- orthorhombic Zn₂CdS₃ in Cmc2₁: DFT (LDA) average electron effective mass 0.14 mₑ
- trigonal ordered Hg₀.₂₅Mg₀.₇₅S₀.₅Se₀.₅ in P3m1: DFT-PBE average electron effective mass 0.17 mₑ
- trigonal ordered In₀.₅Al₀.₅N in P3m1, uniaxial [11̄00] strain of +0.75%: GLLB-SC average electron effective mass 0.19 mₑ
- ordered In₀.₇₅Ga₀.₂₅S, sheet, in-plane strain: +0.5%, biaxial: DFT-r2SCAN average electron effective mass 0.27 mₑ
- tetragonal ordered MgS₀.₅Te₀.₅ in P4/mmm, at 8 gigapascals: DFT-r2SCAN average electron effective mass 0.28 mₑ
- trigonal Al₃PAs₂ in P3m1: DFT-r2SCAN average electron effective mass 0.33 mₑ
- trigonal GaAl₂BN₄ in P3m1: SCAN average electron effective mass 0.32 mₑ
- W3MoTe8 in Pmm2: DFT-PBE (remark: doubtful) average electron effective mass 0.45 mₑ